Calculated properties

At the r2SCAN ΔSCF on r2SCAN+rVV10 geometries level, a C atom (bonded to 3 H and N; one of 8 alike) of intact adsorbed Hf(NMe2)4 on pristine Ru(0001) (adsorbate coverage of 0.99 per nm²) (remark: its lab check passed, but had no case like this) shows a core-level C 1s binding energy (from the Fermi level, calibrated to one measured line) of 285.51 eV.

At the RPBE on r2SCAN geometries level, V replacing Zr at the I_2 fault, (0001) plane, in Zr (P63/mmc) (remark: not checked against measurements) shows a segregation energy (on the site nearest the fault plane, negative if bound) of -0.047 eV and a segregation energy (on the lowest site near the fault, negative if bound) of -0.085 eV.

According to r2SCAN-D4//ωB97X-D3(BJ), the gas-phase dissociation Te(SiMe3)2 → Te(SiMe3) + SiMe3 (remark: not checked against measurements) has a bond dissociation energy at 0 K of 2.79 eV.

According to binary-encounter-Bethe (BEB) theory on Hartree-Fock orbitals with an ωB97M-V threshold, gaseous HfCp2(NH2) (name: amidobis(cyclopentadienyl)hafnium) (remark: not checked against measurements; Hartree-Fock's electronic state may differ from DFT's) has a total electron-impact ionization cross section at 50 eV of 28.1 Å², a total electron-impact ionization cross section at 70 eV of 29.4 Å², a total electron-impact ionization cross section at 100 eV of 28.4 Å², a total electron-impact ionization cross section at 200 eV of 22.3 Å², a total electron-impact ionization cross section at 500 eV of 13.0 Å² and a total electron-impact ionization cross section at 1000 eV of 7.87 Å².

According to GGA-PBEsol, polar orthorhombic ZrO2 with Sn substituting for 25% of the cations (zero stress, one Zr24Sn8O64 SQS supercell, coherent switching path through the t-phase) (remark: the same calculation in r2SCAN+rVV10 missed its lab check; real films switch at far lower fields) has an intrinsic coercive field from the path's steepest slope (forward) of 12.1 MV/cm and an intrinsic coercive field from the path's steepest slope (backward) of 7.2 MV/cm.

According to PBEsol on r2SCAN geometries, copper impurity atoms dissolved in TiC (Fm-3m) (rich conditions defined by equilibrium with the elemental solids or by vacancy formation energies falling to zero, other intermetallic or compound phases disregarded) (remark: not checked against measurements) has an equilibrium activation energy of diffusion as an interstitial, from its most stable site (Ti-rich) of 5.01 eV and an equilibrium activation energy of diffusion as an interstitial, from its most stable site (C-rich) of 4.34 eV.

According to PBE0-D3(BJ) on r2SCAN+rVV10 geometries, the reaction B-O + H2O → B-OH + H-O of one molecule with one B-O bond in Si30B8O72 model of borosilicate glass with four B for every 15 Si (one representative bond, r = 1.36 Å, attacked atom B (neighbors O ×3), leaving atom O (neighbors B ×1, Si ×1, bond angle 150°)) (remark: barely checked against measurements; the glass is a bond-switching model; probably about 0.2 eV too low, to judge by coupled cluster on molecules) has a transition-state energy (relative to the free gas and the empty glass) of 0.64 eV and an activation barrier (from the molecule's lowest state beside the bond) of 1.12 eV.

According to LAK, oxygen vacancy in TiN(001)/a-HfO2/TiN(001) stack (+5.2 O/nm²) (interface #1, 7.8 Å from the electrode's outermost atomic layer, in amorphous HfO2, CN = 4 (Hf), 8.6×10¹³/cm²) (remark: one site in one model; the defect moves or rebonds away from this site; includes another atom's leaving its site; includes a wider rearrangement of the stack; a lone defect's would differ; not checked against measurements) has a formation energy at the electrode's Fermi level (against O2 molecules) of 1.98 eV, a scavenging energy to move this site's O into the electrode (negative if favourable) (on an inner site of the electrode's N, which is pushed towards the interface or into it) of 2.60 eV and an energy to move this site's O to the nearer interface (negative if favourable) of 0.18 eV.

According to r2SCAN+rVV10//rev-vdW-DF2, the reaction CHCHCHC* → CHCHC* + CH* on Pt(111) (remark: not checked against measurements) has a reaction energy (each species adsorbed separately) of -0.37 eV.

At the r2SCAN + transition-state theory with r2SCAN vibrations level, interstitial Zr in Al3Zr (Pm-3m) (remark: this method missed its lab check on diffusion in compounds) shows a log10 of the defect's own diffusion coefficient in cm²/s at 300 °C of -18.4.

According to HSE06-D3(BJ)//r2SCAN+rVV10 with a ωB97M-V cluster correction, the reaction Cl* + H* → HCl(g) (recombinative desorption) at the two atoms of one dimer (Ge-Cl and Ge-H) on H-terminated Si0.5Ge0.5(001)-(2×1) apart from the reaction site, pseudomorphically strained to Si (−2.0%) (surface cell area 2.36 nm²) (remark: not checked against measurements; one random arrangement of the alloy) has a reaction energy (to the separated products) of 2.15 eV, a reaction energy (to the adsorbed products, before desorption) of 1.85 eV and a desorption energy of the gaseous product of 0.30 eV.

According to transition-state theory on rev-vdW-DF2//r2SCAN+rVV10, the reaction Hf(NEtMe)4 → C12H31HfN4* + H* (by C-H scission; Hf(NEtMe)4 = tetrakis(ethylmethylamido)hafnium) at a full inhibitor layer of acetylacetone (enol) (bound by Hacac → C5H7O2* + ½ H2; 2.7 per nm²), less one molecule per cell, on bare Cu(111) surface (in-plane cell area 1.48 nm², pressure of the gas 10 Pa) (remark: not checked against measurements; a product has no bond to the surface, and might desorb; assumes that the H is carried off; from a constrained structure, not a true saddle; the inhibitors move aside, over an unknown barrier; with estimated vibrations) has a log10 of the net rate per site in s⁻¹, ignoring competing reactions (150 °C) of -5.1, a log10 of the net rate per site in s⁻¹, ignoring competing reactions (250 °C) of -4.9 and a log10 of the net rate per site in s⁻¹, ignoring competing reactions (350 °C) of -4.8.

According to DD-PBE0 on HSE06 geometries, a Fe-for-Zr substitution in monoclinic ZrO2 (P21/c) (spin-5/2 center with charge +1 and roughly C1 symmetry) has a net spin on all the Fe atoms of 3.59 electrons, a net spin on all the O atoms of 1.41 electrons and a net spin on all the Zr atoms of 0.00 electrons.

According to r2SCAN+rVV10, Pd/Ta(110) (single adatom) (remark: this method missed its lab check on barriers) has a hopping diffusion barrier in the easiest direction of 0.521 eV.

According to r2SCAN with spin–orbit coupling, MgAg2In (Fm-3m) (remark: not checked against measurements; the lattice has imaginary phonons at 295 K in one or more functionals) has a ballistic conductance per area (across the (001) plane) of 0.615 ×10¹⁵ S/m², a ballistic conductance per area (across the (110) plane) of 0.607 ×10¹⁵ S/m², a ballistic conductance per area (across the (111) plane) of 0.632 ×10¹⁵ S/m² and a ballistic conductance per area (mean over all planes) of 0.617 ×10¹⁵ S/m².

According to HSE, a N-for-O substitution in polar orthorhombic HfO2 (Pca21) (charge 0, spin 1/2, on the O site with 3 Hf at a mean 2.10 Å, about C1 symmetry, nucleus: O with 4 Hf at 2.13 to 2.24 Å, 2.78 Å from the atom with the most spin) (remark: the electron may be partly the host's own) has an isotropic ¹⁷O hyperfine coupling a of -10.7 MHz, an axial ¹⁷O hyperfine coupling b (A∥ = a + 2b) of -4.19 MHz, a quadrupole coupling eQVzz/h of ¹⁷O of -1.54 MHz, a field-gradient asymmetry η of 0.32, a net spin on the atom (in its Voronoi cell) of 0.025 electrons and a net s spin on the atom (in its PAW sphere) of 0.001 electrons.

At the r2SCAN+rVV10 level, the reaction GaH(g) + H* → GaH2* (insertion in a surface bond) at a surface Ga atom on H-terminated GaN(0001) (75% H coverage of the top-layer atoms, lateral cell area 1.05 nm²) shows a length of the new Ga-Ga bond in the product of 2.44 Å and a length of the new Ga-H bond in the product of 1.55 Å.

According to scalar-relativistic r2SCAN, an isolated neutral He–Pd atom pair (different orbitals for different spins, lowest state found) has a net number of unpaired spins (0.07 Å apart) of 0.00, a net number of unpaired spins (0.1 Å apart) of 0.00, a net number of unpaired spins (0.125 Å apart) of 0.00, a net number of unpaired spins (0.15 Å apart) of 0.00, a net number of unpaired spins (0.2 Å apart) of 0.00 and a net number of unpaired spins (0.25 Å apart) of 0.00.

At the HSE06-D3(BJ)//r2SCAN+rVV10 with a CCSD(T) cluster correction level, the reaction O-H* + Si2H6 → O-SiH2(SiH3)* + H2 (first ligand exchange) on amorphous SiO2 surface with 4.1 OH groups per square nanometer (1.45 nm² surface cell) (remark: r2SCAN+rVV10 missed its lab check on barriers; one patch of a glass that a learned potential made) shows an activation barrier (from the adsorbed state) of 1.90 eV, a transition-state energy (relative to the separated reactants) of 1.28 eV, a reverse barrier (from the adsorbed products) of 2.43 eV and an overall barrier (largest rise from any state to a later one, desorption included) of 1.90 eV.

According to RPBE//rev-vdW-DF2, AlH* dissociation to Al* and H* on the Ir(111) surface (remark: an earlier saddle may be higher) has an activation barrier from the adsorbed reactant of 0.30 eV.

According to GGA-PBEsol, wurtzite AlN with 16.7% Zn and 16.7% Hf on the cation sublattice ((0001) growth plane, +3% biaxial strain, disorder represented by a single quasi-random Al32Zn8Hf8N48 supercell) (remark: the same calculation in HSE06 missed its lab check) has a calculated band gap (counting any defect levels) of 2.0 eV.

According to ωB97M-V//ωB97X-D3(BJ), gaseous TaCpCl3 (name: trichloro(cyclopentadienyl)tantalum) (remark: not checked against measurements) has an adiabatic ionization energy of 6.43 eV.

At the HSE level, interstitial N next to interstitial O in diamond cubic Si (Fd-3m) (in its lowest form at each charge) shows a relaxation volume (charge -1, Fermi level at the valence band top) of 11.9 Å³, a relaxation volume (charge -1, Fermi level at the conduction band bottom) of 14.7 Å³, a slope of the formation energy with tensile biaxial strain in the (001) plane (charge -1, Fermi level at the valence band top, minimum over orientations) of -183 meV/%, a slope of the formation energy with tensile biaxial strain in the (001) plane (charge -1, Fermi level at the valence band top, maximum over orientations) of 91 meV/%, a slope of the formation energy with tensile strain under uniaxial stress along [110] (charge -1, Fermi level at the valence band top, minimum over orientations) of -146 meV/% and a slope of the formation energy with tensile strain under uniaxial stress along [110] (charge -1, Fermi level at the valence band top, maximum over orientations) of 66 meV/%.

At the r²SCAN level, wurtzite AlN with 4.17% Ca and 2.08% V on the cation sublattice (zero stress, single Al45Ca2VN48 SQS, monodomain state) (remark: not checked against measurements) shows a piezoelectric constant e33 of 1.49 C/m², a piezoelectric constant e31 of -0.55 C/m², a piezoelectric constant e15 of -0.30 C/m² and a piezoelectric constant e31,f of a clamped film of -1.03 C/m².